First-principles data

[r²SCAN] Nb5CoGa2 (I4/mcm), (111) surface: work function = 4.2 eV
[LDA] SnPbYGe (Cmcm), (010) face: work function = 4.2 eV
[r²SCAN] ZnIr2Zr (Fm-3m), (100) face: work function = 4.0 eV
[r²SCAN] Mo2Ge2C (P63/mmc), (0001) surface: work function = 5.7 eV
[r²SCAN] CuTiMg (P4/nmm), (001) face: work function = 4.0 eV
[r²SCAN] Al3Fe2 (C2/m), (112) face: work function = 4.4 eV
[r²SCAN] Ga4Ca (I4/mmm), (112) face: work function = 3.9 eV
[r²SCAN] Sm2TaC2N (P-3m1), (01-12) surface: work function = 3.0 eV